DFT results

oxygen vacancy with 2 incorporated hydrogen atoms near the interface of amorphous HfO2 on amorphous InGaZn4O7, 0.2 Å from interface 1 on the amorphous HfO2 side by TASK (remark: one site in one model; shallow levels aren't counted; the passivant doesn't stay bonded at the defect; the defect moves or rebonds away from this site) -> charge state stable throughout the band gap of amorphous InGaZn4O7 4 e
V_O–H complex near the a-Al2O3/a-InGaZn4O7 interface, 0.7 Å from interface 1 on the amorphous Al2O3 side by r²SCAN (remark: one site in one model; shallow levels aren't counted; the passivant doesn't stay bonded at the defect; includes a wider rearrangement of the stack; its depth differs with its charge) -> charge state stable throughout the band gap of amorphous InGaZn4O7 3 e